Simulation summary

formula	space group	method	result	experimental value
BiSc31O32(O2)16	Cm	DFT (r2SCAN)	volumetric mass density 4.26 g/cc; E_compound − E_competing phases 88 meV atom⁻¹; cohesion energy 6.28 eV per atom	-
Sb4AsTe7	P-3m1	r2SCAN+rVV10	volumetric mass density 6.40 g/cc; E_compound − E_competing phases 47 meV atom⁻¹; cohesion energy 2.71 eV per atom; density of states at the Fermi level 0.41 per eV per atom	-
Sc2N	P-3m1	DFT (r2SCAN)	volumetric mass density 3.57 g/cc; E_compound − E_competing phases 50 meV atom⁻¹; cohesion energy 5.70 eV per atom; density of states at the Fermi level 0.45 per eV per atom	-
Au2TiAl	Fm-3m	r2SCAN+rVV10	volumetric mass density 11.94 g/cc; cohesion energy 4.53 eV per atom; density of states at the Fermi level 0.45 per eV per atom	-
ScHf3	P63/mmc	DFT (r2SCAN)	volumetric mass density 10.65 g/cc; E_compound − E_competing phases 11 meV atom⁻¹; cohesion energy 5.77 eV per atom; density of states at the Fermi level 0.62 per eV per atom	-
monoclinic As2Se3	P21/c	r2SCAN+rVV10	volumetric mass density 4.91 g/cc; E_compound − E_competing phases -34 meV atom⁻¹; cohesion energy 2.98 eV per atom	density = 4.85 g/cm³ (monoclinic, single crystal, 293 K); As2Se3 (phase not stated): cohesive energy = 2.93 eV per atom (heats of formation)
CuW7(P2O7)8	P-1	r2SCAN+U	volumetric mass density 4.36 g/cc; E_compound − E_competing phases 8 meV atom⁻¹	-
Ca3PdBi2	Pnma	DFT (r2SCAN)	volumetric mass density 6.10 g/cc; E_compound − E_competing phases -25 meV atom⁻¹; cohesion energy 3.46 eV per atom	-
In32P31O	P-43m	r2SCAN+rVV10	volumetric mass density 4.79 g/cc; E_compound − E_competing phases 29 meV atom⁻¹; cohesion energy 3.45 eV per atom; density of states at the Fermi level 0.10 per eV per atom	-
TmCuSe2	P3m1	r2SCAN+rVV10	volumetric mass density 7.34 g/cc; E_compound − E_competing phases 8 meV atom⁻¹	TmCuSe2 (trigonal, P-3): density = 7.14 g/cm³ (X-ray)
Bi4SnTe7	P-3m1	vdW-DF3-opt2	volumetric mass density 7.49 g/cc; E_compound − E_competing phases 0 meV atom⁻¹	-
W3Mo	Fm-3m	DFT (r2SCAN)	volumetric mass density 16.97 g/cc; E_compound − E_competing phases 2 meV atom⁻¹; cohesion energy 7.39 eV per atom; density of states at the Fermi level 0.45 per eV per atom	-